DFT results

compound & symmetry & theory & computed band gap [eV] \\
\hline
BaCa$_2$Zn$_2$Si$_2$ & R-3m, #166 & r²SCAN & 0.00 \\
MgV$_2$Te$_2$O$_{10}$ & P-1, #2 & HSE & 3.16 \\
AsTeSe & C2/m, #12 & GW (G0W0@r²SCAN) & 0.72 \\
ordered Ag$_2$Se$_{0.5}$S$_{0.5}$ & I4$_1$md, #109 & HSE & 0.90 \\